formula & symmetry & system & method & remark & result \\
\hline
Bi$_{2}$GeS$_{2}$Te$_{2}$ & R3m, #160 & free-standing 2D crystal, 2 layers & r2SCAN+rVV10 & doubtful & IP 5.38 eV \\
Si2CGe & R3m & (11-20) surface, 8.4 Å film & DFT (LDA) & - & work function Φ 4.55 eV \\
RuIr3O8 & Cmmm & - & DFT-PBE & - & unit-cell edge length a 6.412 angstrom; length of lattice vector b 6.413 angstrom; cell parameter along the c axis 6.349 angstrom \\
B3 AlAs & - & V$_{As}^{0}$, 32-atom cell & DFT-r2SCAN & doubtful & total spin moment per cell 1 Bohr magnetons \\